{"formula": "AsIn₂Sb", "sg": "P-4m2", "xc": "PBE", "E_mix (ref. InSb and InAs, both F-43m) [meV atom⁻¹]": 21.08}
{"formula": "As₃In₄Sb", "sg": "P-43m", "xc": "PBE", "E_mix (ref. InSb and InAs, both F-43m) [meV atom⁻¹]": 16.85}
{"formula": "AsIn₄Sb₃", "sg": "P-43m", "xc": "HSEsol", "remark": "doubtful: it includes the strain energy of another functional's geometry", "E_mix (ref. InSb and InAs, both F-43m) [meV atom⁻¹]": 14.31}